DFT results

wurtzite AlN, Sb incorporated on the N sublattice (SbN), charge +3, spin 3/2, about C3v symmetry, nucleus: Al with 4 N at 1.84 to 1.96 Å and 1 Al at 2.55 Å, 4.62 Å from the atom with the most spin, mean of 3 alike by hybrid DFT (HSE06) (remark: the ground state is unsure; the isotropic part lacks core polarization) → aluminum-27 A-tensor principal value closest to zero 2.44 MHz, intermediate-magnitude principal value of the ²⁷Al hyperfine tensor 2.60 MHz, ²⁷Al principal hyperfine constant Aii (largest in magnitude) 5.45 MHz
alpha-Al2O3 (space group R-3c), Sc on Al's site, charge +1, spin 1/2, about C1 symmetry, nucleus: Al with 6 O at 1.82 to 1.99 Å, 1.86 Å from the atom with the most spin by hybrid DFT (HSE06) (remark: the isotropic part lacks core polarization) → aluminum-27 A-tensor principal value closest to zero -23.2 MHz, intermediate-magnitude principal value of the ²⁷Al hyperfine tensor -25.5 MHz, ²⁷Al principal hyperfine constant Aii (largest in magnitude) -25.7 MHz